Simulation summary

Q: What does r2SCAN give for an O atom (bonded to 2 In and 1 Ga; 2.75 Å from the defect) at interstitial H (charge +1; as a hydroxyl; nearest metals In at 2.3 Å, Ga at 2.4 Å, In at 2.5 Å, Ga at 2.6 Å and Ga at 2.9 Å) in amorphous InGaZnO4 (remark: such values missed their lab check; a learned potential made the glass)?
A: The ¹⁷O quadrupolar coupling constant C_Q is 5.35 MHz and the quadrupolar asymmetry is 0.57.